Calculations on electrons as charge carriers in C1 Tl1 Zr2 (P6₃/mmc, no. 194) with r2SCAN+SOC (remark: The undoped crystal's own electrons and holes change the coefficient by 10 μV/K or more up to 10²¹ per cm³ at 300 K, up to 10²¹ at 600 K and up to 10²¹ at 900 K, and the second set's often at heavier doping and lower temperature too. Those values, of which some even have their sign reversed, hang on the overlap, and on giving electrons and holes the same relaxation time. r2SCAN can close a real gap. HSE06 gives these bands no gap) yield a Seebeck coefficient at 300 K (doping 1e+18 per cm³) of 10 μV/K, a Seebeck coefficient at 300 K (doping 1e+19 per cm³) of 10 μV/K, a Seebeck coefficient at 300 K (doping 1e+20 per cm³) of 10 μV/K and a Seebeck coefficient at 300 K (doping 1e+21 per cm³) of 7 μV/K.

Calculations on Co1 Na1 O4 P1 (P2₁/c, no. 14) with r2SCAN+U and HSE06 yield an electronic permittivity of 2.43, an ionic permittivity of 2.76, a refractive index of 1.56, a birefringence of 0.015, a reflectance below the gap of 0.048 and an electronic polarisability of 7.46 Å³ per formula unit.